formula	space group	case	functional	remark	result
GaBNAs	P-6m2	(0001) in-plane biaxial strain of -1%	r2SCAN+D3(BJ)	-	E(ε) − E(0) 5.936 meV/atom; mean in-plane stress (negative in compression) -5.819 GPa
CsKRb2Mg4P4	I4mm	+2% biaxial strain in the (100) plane	MACE-MPA-0+D3(BJ) (machine-learned potential)	-	E(ε) − E(0) 4.394 meV/atom; mean in-plane stress (negative in compression) 1.313 GPa
MgAlIn2	I-4m2	(001) in-plane biaxial strain of +3%	r²SCAN	doubtful	E(ε) − E(0) 7.627 meV/atom
Y2BiO2	I4/mmm	uniaxially strained by +3% along [100]	HSE	doubtful	E(ε) − E(0) 4.925 meV/atom
ordered MgS0.6Se0.2Te0.2	Imm2	+4.5% shear, axes [100] and [010]	GGA-PBEsol	-	E(ε) − E(0) 1.698 meV/atom; shear stress component 0.482 GPa
MgLuAlO4	Imma	uniaxially strained by +1% along [010]	r²SCAN	-	E(ε) − E(0) 0.725 meV/atom; uniaxial stress (tension positive) 2.009 GPa
AgCu8	I4/mmm	+2.4% biaxial strain parallel to (001), zero out-of-plane strain	HSEsol	-	E(ε) − E(0) 12.39 meV/atom; mean in-plane stress (negative in compression) 6.234 GPa
SrSc2O4	Ama2	(010) in-plane biaxial strain of +0.5%	rigid-ion Morse (force field)	-	E(ε) − E(0) 0.235 meV/atom; mean in-plane stress (negative in compression) 0.398 GPa
RbAg3Te2	P-3m1	(0001) in-plane biaxial strain of +0.8%	LDA	doubtful: it relaxed to a cell whose proportions differ from the given one's by over 8%	E(ε) − E(0) 0.335 meV/atom; mean in-plane stress (negative in compression) 0.221 GPa
zinc-blende AlAs	-	+1.5% shear, axes [001] and [110]	GGA-PBEsol	-	E(ε) − E(0) 0.826 meV/atom; shear stress component 0.772 GPa
Sr4HfPbO8	P2/m	+6.75% shear, axes [001] and [010]	LDA	-	E(ε) − E(0) 13.79 meV/atom; shear stress component 4.457 GPa
Fr2NbSeCl5	I4mm	+3% uniaxial strain along [001]	r²SCAN	-	E(ε) − E(0) 0.826 meV/atom; uniaxial stress (tension positive) 0.293 GPa
NiSnF6	R-3	uniaxially strained by -1% along [0001]	MACE-MPA-0 (machine-learned potential)	-	E(ε) − E(0) 0.308 meV/atom; uniaxial stress (tension positive) -0.703 GPa
ZnO	P63mc	+1% biaxial strain parallel to (11-20), zero out-of-plane strain	Tersoff (force field)	-	E(ε) − E(0) 2.376 meV/atom; mean in-plane stress (negative in compression) 3.190 GPa
Al3GaO4	P1	+2.4% uniaxial strain along [001]	r²SCAN	-	E(ε) − E(0) 3.593 meV/atom; uniaxial stress (tension positive) 3.256 GPa
Na2CaSnSTe3	Cm	(100) in-plane biaxial strain of +2%	r²SCAN	-	E(ε) − E(0) 2.835 meV/atom; mean in-plane stress (negative in compression) 0.606 GPa
In2Ga2PAs3	R3m	+1% biaxial strain in the (10-10) plane	PET-OMAD-S (machine-learned potential)	-	E(ε) − E(0) 1.750 meV/atom; mean in-plane stress (negative in compression) 1.119 GPa
ordered ZrMoAl0.75Ga0.25	Amm2	(001) in-plane biaxial strain of +1.2%	HSE	doubtful	E(ε) − E(0) 4.953 meV/atom
zinc-blende BeS	F-43m	(111) in-plane biaxial strain of +1%	MACE-MPA-0 (machine-learned potential)	-	E(ε) − E(0) 2.096 meV/atom; mean in-plane stress (negative in compression) 2.270 GPa
AgCu2SbTe4	I-42m	(110) in-plane biaxial strain of +1.5%	MACE-MPA-0 (machine-learned potential)	-	E(ε) − E(0) 2.610 meV/atom; mean in-plane stress (negative in compression) 0.904 GPa
3R graphite (C)	-	(0001) in-plane biaxial strain of -2.4%	rev-vdW-DF2	-	E(ε) − E(0) 42.37 meV/atom; mean in-plane stress (negative in compression) -33.68 GPa
Al3PAs2	I-4m2	(001) in-plane biaxial strain of -2%	SG4	-	E(ε) − E(0) 6.472 meV/atom; mean in-plane stress (negative in compression) -2.382 GPa
ZnInAlS4	I-4	(100) in-plane biaxial strain of +3%	PET-OMat-S (machine-learned potential)	-	E(ε) − E(0) 7.260 meV/atom; mean in-plane stress (negative in compression) 1.621 GPa
Mg3HgS4	P-43m	+3% biaxial strain in the (110) plane, other dimensions held	r²SCAN	-	E(ε) − E(0) 16.87 meV/atom; mean in-plane stress (negative in compression) 3.625 GPa